First-principles data

crystal  case  functional  remark  ΔΔE_TS (covered − clean, each vs. gas phase) [eV]
Mo(C6H6)(CO)3* dissociation into Mo(C6H6)(CO)2* and CO* on Mo(110) with 1.7 preadsorbed C6H6 per nm²  lateral cell area: 1.75 nm²  r²SCAN+rVV10//rev-vdW-DF2  the same calculation in rev-vdW-DF2 missed its lab check on clean surfaces' barriers; the barrier may be too high, as the path starts above the reactants' lowest state; the clean surface's value is doubtful  0.12
reaction Ru(C2H5)Cp(CO)2* → Ru(C2H5)(CO)2* + (Cp)* on Ru(10-15) precovered with 4.1 C2H5 per nm²  lateral cell area: 1.69 nm²  optB88-vdW//rev-vdW-DF2  the same calculation in rev-vdW-DF2 missed its lab check on clean surfaces' barriers; the barrier may be far too high, as the path may not begin at the reactant's lowest pose; the saddle has no imaginary mode on a rigid slab; DFT didn't follow the whole path; it binds differently on the clean surface; the clean surface's value is doubtful  1.78